At the DFT-PBEsol level, In5GaNAs5 [Cm] (+0.75% uniaxial strain along [001]) shows an elastic strain energy of 0.230 meV atom⁻¹ and a uniaxial stress (tension positive) of 0.428 GPa. At the PET-OMAD-S (machine-learned potential) level, niobium hemicarbide (Nb₂C) [P-3m1, #164] (+0.75% uniaxial deformation along [11-20]) shows an elastic strain energy of -0.383 meV atom⁻¹ and a uniaxial stress (tension positive) of -0.191 GPa. At the PET-OMat-S (machine-learned potential) level, ordered ZnS₀.₅Se₀.₅ [P3m1, #156] (-2.25% uniaxial deformation along [0001]) shows an elastic strain energy of 3.811 meV atom⁻¹ and a uniaxial stress (tension positive) of -2.431 GPa. At the PET-OMat-S (machine-learned potential) level, TiOsP [P-62m] (-3% biaxial strain in the (10-10) plane, other dimensions held) shows an elastic strain energy of 45.25 meV atom⁻¹ and an average in-plane stress (tensile positive) of -18.56 GPa. According to DFT-PBE, InGaPAs [R3m, #160] ((0001)-plane biaxial strain: +1%) has an elastic strain energy of 1.804 meV atom⁻¹ and an average in-plane stress (tensile positive) of 1.230 GPa. According to DFT-r2SCAN, Ga₈SnGeO₁₆ [P-1, #2] ((010)-plane biaxial strain: -3%) has an elastic strain energy of 20.34 meV atom⁻¹ and an average in-plane stress (tensile positive) of -9.589 GPa. At the PET-OMat-S (machine-learned potential) level, CrMoB8 [C2/m] (+3% biaxial strain in the (010) plane, other dimensions held) shows an elastic strain energy of 32.14 meV atom⁻¹ and an average in-plane stress (tensile positive) of 20.00 GPa. At the DFT-PBE level, tungstia (WO₃) [P-42₁m, #113] ((001)-plane biaxial strain: +0.75%) shows an elastic strain energy of 0.754 meV atom⁻¹ and an average in-plane stress (tensile positive) of 1.301 GPa. At the DFT-PBE level, Fe₃Pt₂Co₃ [P-4m2, #115] (+1% equibiaxial strain in (001), other strain components zero) (remark: doubtful) shows an elastic strain energy of 2.935 meV atom⁻¹. At the PET-OMat-S (machine-learned potential) level, Ir2Pd [I4/mmm] (-0.8% biaxial strain in the (001) plane) shows an elastic strain energy of 2.398 meV atom⁻¹ and an average in-plane stress (tensile positive) of -3.331 GPa. According to SevenNet-l3i5 (machine-learned potential), MnO2 [P42nm] (-1% biaxial strain in the (001) plane) has an elastic strain energy of 1.634 meV atom⁻¹ and an average in-plane stress (tensile positive) of -2.779 GPa. At the PBEsol+U level, KLaTi2O6 [I-42m] (-1% uniaxial strain along [001]) shows an elastic strain energy of 1.027 meV atom⁻¹ and a uniaxial stress (tension positive) of -2.821 GPa. According to DFT-PBE, LaYNb2O8 [C2] (+3.38% shear strain between [001] and [010]) has an elastic strain energy of 1.432 meV atom⁻¹ and a shear stress of 1.013 GPa. At the PET-OMAD-S (machine-learned potential) level, 4H-germanium ((0001)-plane biaxial strain: -4.5%) shows an elastic strain energy of 46.04 meV atom⁻¹ and an average in-plane stress (tensile positive) of -7.636 GPa. At the GFN1-xTB (tight binding) level, ordered Sn₀.₁Si₀.₄Ge₀.₅ [I-4m2, #119] (+1% uniaxial deformation along [001]) shows an elastic strain energy of 0.506 meV atom⁻¹ and a uniaxial stress (tension positive) of 0.678 GPa. According to DFT-PBEsol, Sc₃InGa₂N₆ [P3m1, #156] ((0001)-plane biaxial strain: -3.6%) has an elastic strain energy of 46.07 meV atom⁻¹ and an average in-plane stress (tensile positive) of -20.16 GPa.